r²SCAN run on LiYCo6O8 (space group R3) finished: calculated band gap on the k-point mesh, which may exceed the true gap (0 if below 0.1 eV) = 0.66 eV
r²SCAN run on tetragonal ordered W0.875Mo0.125 (space group P-4m2, #115), -2% strain applied along the [110] axis finished: lattice parameter along the a axis = 5.044 Å, unit-cell parameter c = 5.053 Å, theoretical density = 17.87 g/cm³, avg. NN distance rNN = 2.587 Å, smallest first-neighbour distance of molybdenum = 2.527 Å, maximum first-shell bond length around molybdenum = 3.120 Å
GGA-PBE run on LaBi2FeO6 (space group R3) finished: net magnetic moment μ = 0.50 μ_B/atom
PET-OMat-S (machine-learned potential) run on hexagonal Rh2Th (space group P63/mmc, #194), external pressure of 6 GPa (remark: without LO-TO splitting) finished: highest phonon wavenumber at q = 0 (without LO–TO splitting) = 163 cm^-1